| compound | space group | case | theory | remark | result |
|---|---|---|---|---|---|
| TiMo3Se5Te3 | Cm | +2.25% biaxial strain in the (100) plane | DFT (LDA) | - | electronic density of states near the Fermi level (within about 0.4 eV) 0.423 states/eV per atom |
| Sb$_3$Al$_5$PAs$_7$ | #160 | - | r2SCAN+rVV10 | - | electronic density of states near the Fermi level (within about 0.4 eV) 0.234 states/eV per atom |
| L10 GaMn | - | uniaxially strained by +1% along [110] | DFT-PBEsol | not the ground state | electronic density of states near the Fermi level (within about 0.4 eV) 1.295 states/eV per atom; largest atomic spin magnetic moment 2.172 μB; strain energy -4.975 meV/atom; uniaxial stress (tension positive) -1.527 GPa |
| Ni$_4$Zr$_2$HfGe$_4$ | #71 | - | DFT (r2SCAN) | - | electronic density of states near the Fermi level (within about 0.4 eV) 0.404 states/eV per atom; G$_H$ 94.43 GPa; Hill-averaged Young's modulus 238.5 GPa; polycrystalline Poisson's ratio ν (Hill average) 0.263; longitudinal sound velocity v$_l$ (polycrystalline) 5.716 km/s; transverse sound velocity v$_t$ of the polycrystalline aggregate 3.241 km/s |
| TaTi3V6W2 | R-3m | R-3m order with 38% unlike pairs | DFT (r2SCAN) | - | electronic density of states near the Fermi level (within about 0.4 eV) 1.508 states/eV per atom; energy relative to the ordered R3m structure -0.858 meV/atom |
| Zr3ScS4 | Pm-3m | - | optPBE-vdW | - | electronic density of states near the Fermi level (within about 0.4 eV) 0.700 states/eV per atom |
| AlAg$_3$S$_4$ | #38 | - | DFT (r2SCAN) | - | electronic density of states near the Fermi level (within about 0.4 eV) 0.545 states/eV per atom; energy relative to the ordered I$\bar{4}$2m structure 13.49 meV/atom |
| Al$_6$NiRh$_5$ | #65 | - | WC | - | electronic density of states near the Fermi level (within about 0.4 eV) 0.404 states/eV per atom |
| Ga$_8$Pt$_3$Pd | #221 | - | DFT (r2SCAN) | doubtful | electronic density of states near the Fermi level (within about 0.4 eV) 0.335 states/eV per atom |
| Pd3Bi2Se2 | C2/m | -0.75% uniaxial strain along [001] | DFT (r2SCAN) | - | electronic density of states near the Fermi level (within about 0.4 eV) 0.305 states/eV per atom; strain energy 0.220 meV/atom; uniaxial stress (tension positive) -0.430 GPa |
| Ag$_3$LaO$_4$ | #223 | with the lattice vectors of LaCu$_3$O$_4$ | MS1 | - | electronic density of states near the Fermi level (within about 0.4 eV) 0.285 states/eV per atom |
| Ni$_5$Pt$_3$ | #160 | NSP calculation | rMS-RPBEl | - | electronic density of states near the Fermi level (within about 0.4 eV) 1.881 states/eV per atom |